formula, space group, system, functional, remark, result
Al4P2AsSb, P3m1, -, PBEsol+D3(BJ), -, directionally averaged hole effective mass (harmonic mean) 0.278 mₑ
BaCaSnP2, Cmc21, -, DFT-PBEsol, -, directionally averaged hole effective mass (harmonic mean) 0.332 mₑ
Cd5Se3Te2, Imm2, -, LMBJ, -, directionally averaged hole effective mass (harmonic mean) 0.408 mₑ
Ca9Te2SeC9, "P-62m, hexagonal", -, DFT-PBEsol, -, directionally averaged hole effective mass (harmonic mean) 0.437 mₑ; polycrystalline shear modulus in the Voigt-Reuss-Hill approximation 26.00 GPa; modulus of elasticity (Hill average) 68.04 GPa; highest Γ-point phonon frequency of the simulation cell 1712 cm-1; median optical transition energy 4.514 eV; Ca3SeC3–Ca3TeC3 mixing energy (P-6m2 endmembers as reference) 2.643 meV/atom
Cd3Zn2TeSe4, "Cm, monoclinic", -, DFT-PBEsol, doubtful, directionally averaged hole effective mass (harmonic mean) 0.155 mₑ
Al2S2Te, "C2/m, monoclinic", -, r2SCAN+D3(BJ), -, directionally averaged hole effective mass (harmonic mean) 0.365 mₑ; polycrystalline shear modulus in the Voigt-Reuss-Hill approximation 18.57 GPa; modulus of elasticity (Hill average) 45.94 GPa; Voigt-Reuss-Hill Poisson ratio ν_VRH 0.237
SrMg5Se2S4, "C2, monoclinic", -, GLLB-SC, -, directionally averaged hole effective mass (harmonic mean) 0.595 mₑ
LaBi3In4O12, "Pm, monoclinic", -, DFT-PBEsol, doubtful, directionally averaged hole effective mass (harmonic mean) 3.039 mₑ
Al4Se3S3, Cm, -, HSE06+D3(BJ), -, directionally averaged hole effective mass (harmonic mean) 0.704 mₑ; polycrystalline shear modulus in the Voigt-Reuss-Hill approximation 26.10 GPa; modulus of elasticity (Hill average) 66.37 GPa; highest Γ-point phonon frequency of the simulation cell 506.9 cm-1; Al2S3–Al2Se3 mixing energy (Cmc21 endmembers as reference) 13.62 meV/atom; Voigt-Reuss-Hill Poisson ratio ν_VRH 0.271
α-zirconium diiodide, -, -, r2SCAN+D3(BJ), doubtful: the gap is so narrow that the bands may be inverted, directionally averaged hole effective mass (harmonic mean) 0.761 mₑ
InAl2P2As, "I-4m2, tetragonal", -, BEEF-vdW, -, directionally averaged hole effective mass (harmonic mean) 0.270 mₑ
Rb2ZrBrCl5, "I4mm, tetragonal", -, DFT-r2SCAN, doubtful, directionally averaged hole effective mass (harmonic mean) 1.310 mₑ
BiSbSeTe2, "Cm, monoclinic", "2D form, 2-layer stack", rVV10, -, directionally averaged hole effective mass (harmonic mean) 0.252 mₑ
Cs2CaClI3, "Immm, orthorhombic", -, SG4, doubtful, directionally averaged hole effective mass (harmonic mean) 1.591 mₑ
Bi3SbSe8, "P1, triclinic", -, MS-PBEl, -, directionally averaged hole effective mass (harmonic mean) 0.636 mₑ
TiSi2C3, "Imm2, orthorhombic", -, mTASK, doubtful, directionally averaged hole effective mass (harmonic mean) 1.242 mₑ
Ga4NbVP2O16, "I-4, tetragonal", -, revTPSS, doubtful, directionally averaged hole effective mass (harmonic mean) 8.735 mₑ
InGa3AlP4Sb, Pm, -, DFT-r2SCAN, doubtful: the gap is so narrow that the bands may be inverted, directionally averaged hole effective mass (harmonic mean) 0.201 mₑ
InMnGaF6, "P312, trigonal", -, HISS, -, directionally averaged hole effective mass (harmonic mean) 1.670 mₑ; largest local spin magnetic moment μ_spin 4.495 μB
1T-tin(IV) sulfide, -, -, PBEsol+D3(BJ), -, directionally averaged hole effective mass (harmonic mean) 1.072 mₑ
Y2C3N6, C2/m, -, DFT-PBEsol, doubtful, directionally averaged hole effective mass (harmonic mean) 1.456 mₑ
CdMn2Br6, P-31m, -, HISS, doubtful, directionally averaged hole effective mass (harmonic mean) 0.861 mₑ
Li2RaGeSe4, "I-42m, tetragonal", -, DFT-PBEsol, -, directionally averaged hole effective mass (harmonic mean) 0.748 mₑ
Cs2Na2Mg3CdSb4, "Cm, monoclinic", -, DFT-r2SCAN, -, directionally averaged hole effective mass (harmonic mean) 0.670 mₑ; CsNaCd2Sb2–CsNaMg2Sb2 mixing energy (P-3m1 endmembers as reference) 1.738 meV/atom
Cu4ICl3, "P-43m, cubic", -, GFN1-xTB (tight binding), -, directionally averaged hole effective mass (harmonic mean) 1.949 mₑ; polycrystalline shear modulus in the Voigt-Reuss-Hill approximation 14.11 GPa; modulus of elasticity (Hill average) 39.12 GPa; highest Γ-point phonon frequency of the simulation cell 237.8 cm-1; CuI–CuCl mixing energy (F-43m endmembers as reference) 10.08 meV/atom; Voigt-Reuss-Hill Poisson ratio ν_VRH 0.386
Ca3Bi3As2PSe2S, "P1, triclinic", -, DFT-r2SCAN, -, directionally averaged hole effective mass (harmonic mean) 0.467 mₑ; polycrystalline shear modulus in the Voigt-Reuss-Hill approximation 33.69 GPa; modulus of elasticity (Hill average) 83.44 GPa; Ca3Bi3As2PS3–Ca3Bi3As2PSe3 mixing energy (Cm endmembers as reference) 2.133 meV/atom; Voigt-Reuss-Hill Poisson ratio ν_VRH 0.238; isotropic aggregate VP 4.093 km/s
SnCdHg2Se4, "I-42m, tetragonal", -, HLE16, -, directionally averaged hole effective mass (harmonic mean) 1.082 mₑ
Lu4C3, "I-43d, cubic", -, AM05, -, directionally averaged hole effective mass (harmonic mean) 0.139 mₑ
MgHgS2, "Cm, monoclinic", -, DFT-PBEsol, -, directionally averaged hole effective mass (harmonic mean) 1.141 mₑ; polycrystalline shear modulus in the Voigt-Reuss-Hill approximation 21.64 GPa; modulus of elasticity (Hill average) 57.46 GPa; Voigt-Reuss-Hill Poisson ratio ν_VRH 0.328; isotropic aggregate VP 3.902 km/s
K2I3Br, "C2/m, monoclinic", -, DFT-HSE06, -, directionally averaged hole effective mass (harmonic mean) 0.874 mₑ
Cd4SiGeSe8, "Amm2, orthorhombic", -, DFT-r2SCAN, doubtful, directionally averaged hole effective mass (harmonic mean) 0.726 mₑ
Na4La2TcReN8, "C2, monoclinic", -, EV93, doubtful, directionally averaged hole effective mass (harmonic mean) 2.259 mₑ